DFT results

With r²SCAN, we obtain for substitutional Rh on the Si site at the Lomer dislocation core in Si [Fd3̄m, cubic] (Burgers vector 1/2⟨110⟩, line along ⟨110⟩, glide plane (001), core structure: 5/7 ring, one defect per 15.4 Å of line) (remark: the crystal between the cell's cores is strongly sheared) a Rh nearest-neighbour distance at the dislocation core (q = -1) of 2.24 angstrom, a Löwdin atomic charge of Rh at the dislocation core (defect charge state -1) of 0.17 e, a core-centre distance of the minimum-energy site, charge -1 of 4.7 angstrom and an excess Voronoi cell volume in the defect-free core at its preferred segregation site (charge state -1) of 1.9 %.
Calculations on rhodium replacing tungsten at the pure edge (1/2)⟨111⟩ dislocation in W [Im3̄m, cubic] (Burgers vector 1/2⟨111⟩, line along ⟨112⟩, glide plane (110), one defect per 7.7 Å of line) with GGA-PBEsol yield a shortest interatomic distance to Rh at the core of 2.48 angstrom, a q_Löwdin(Rh) at the dislocation core of 0.21 e, a distance of the lowest-energy site from the dislocation core centre of 1.0 angstrom and an excess Voronoi cell volume at its preferred segregation site in the solute-free core of -2.8 %.